* Ge3 Li1 Sr2 (Pnnm), neutral Sr vacancy (11-fold site), relative to the pure elements, supercell of 48 atoms: r²SCAN (remark: doubtful: it includes the strain energy of another functional's geometry) defect formation energy 2.80 eV
* CaPbS2 (R-3m), (11-20) surface, 8.1 Å film: DFT-LDA E_vac − E_VBM 4.67 eV
* L10 CuNi: GGA-PBEsol incompressibility 201 GPa
* CdMg3S3Te (P3m1), neutral Cd-on-Mg antisite (next to 1 S and 3 Te), 32-atom cell, from the pure elements: r²SCAN defect formation energy 1.26 eV
* Cs5 Na1 O12 Rb6 (Pmm2): GGA-PBEsol conduction-band effective mass 0.83 m_e
* hafnium titanate (HfTiO₄) (Pmma), N-for-O substitution (next to 3 Hf), 12.5% N doping: GGA-PBE lattice parameter a 3.958 Å, unit cell dimension b 3.910 Å, unit-cell parameter c 10.20 Å, mean dopant–neighbour distance over the 3 closest atoms 2.108 Å, atomic volume change ΔΩ/Ω_0 1.096 %
* Cu3 Fe1 Y6 (P-6): MACE-MPA-0 (machine-learned potential) isotropic shear modulus μ (Hill approximation) 18.94 GPa, Young's modulus E in the Hill approximation 50.78 GPa, highest Gamma-point phonon wavenumber of the calculated cell 265.6 cm⁻¹, excess enthalpy over a mechanical mixture of P63/m Y₃Cu₂ and P63/m Y₃Fe₂ 4.223 meV/atom, ν_VRH 0.341, longitudinal acoustic velocity (polycrystalline average) 3.791 km/s
* As3 Ga2 In1(100) surface (Imm2), thickness t = 8.2 Å: PBE+D3(BJ) E_vac − E_VBM 4.88 eV
* dibismuth tritelluride (Bi₂Te₃), Sb-for-Te substitution (6-fold site) in a sheet, 1 in every 21 substituted: HSE electron affinity (EA) 5.43 eV
* Al3 P1 Sb2(110) surface (Cmc2₁), thickness t = 12.5 Å: GGA-PBE E_vac − E_VBM 5.14 eV
* Al1 As1 B1 Sb1(11-20) surface (R3m), thickness t = 7.8 Å: GGA-PBE electron affinity (EA) 4.33 eV
* In4 S5 Se1 (C2), neutral Se-on-S antisite (site 1 of 3), relative to the pure elements, supercell of 40 atoms: GGA-PBEsol (remark: doubtful: it includes the strain energy of another functional's geometry) defect formation energy 0.20 eV
* As1 Hg1 K2(10-10) surface (P6₃/mmc), thickness t = 13.5 Å: GGA-PBE (remark: doubtful) density of states within about 0.2 eV of the Fermi energy 0.214 states/eV per atom
* GeSi3C6 (Cm), Ga substituting for Si (site 3 of 3), 16.7% Ga: PBE+D3(BJ) density of states within about 0.4 eV of the Fermi energy 0.122 states/eV per atom
* Pt2 Si2 Ti1 Zr1 (Pmn2₁), Sn-for-Si substitution (next to 4 Pt, 3 Ti and 2 Zr), 1 in every 8 substituted: GGA-PBEsol substitution energy 1.76 eV
* Hf1 Pt1 S4 (P2/m): r²SCAN+D3(BJ) volume per atom 20.5 Å3/atom
* 4H-metallic silver(0001) surface (P6₃/mmc), thickness t = 16.3 Å: revPBE vacuum work function 4.26 eV [measured: Ag (Fm-3m): work function = 4.6 eV]
* As1 In2 P1 (Pmn2₁): GGA-PBE ΔH_f -0.25 eV/atom
* lanthanum lutetium oxide (LaLuO₃) (P2₁/m), (010) facet, thickness t = 7.5 Å: GGA-PBE average nearest-neighbor distance 2.180 Å, separation of the film's two opposite outermost atomic planes 6.188 Å, shortest interatomic distance 2.046 Å
* Fe3 Ge1(111) surface (Pm-3m), thickness t = 4.1 Å: GGA-PBEsol computed electronic band gap 0.00 eV
* cubic strontium difluoride(311) surface (Fm-3m), thickness t = 10.6 Å: GGA-PBE surface energy per unit area 0.80 J/m² [measured: SrF2 (fluorite, Fm-3m): surface energy = 0.356 J/m² (controlled cleavage)]
* zinc blende gallium bismide(110) surface (F-43m), thickness t = 6.8 Å: GGA-PBE computed electronic band gap 0.00 eV
* Hf3 Se8 Zr1 (C2/m), two-dimensional structure, N = 2 layers: rev-vdW-DF2 electron affinity (EA) 5.26 eV
* Ge2 S5 Sc2 (P-3m1), two-dimensional structure, 1L nanosheet: DFT-LDA computed electronic band gap 0.99 eV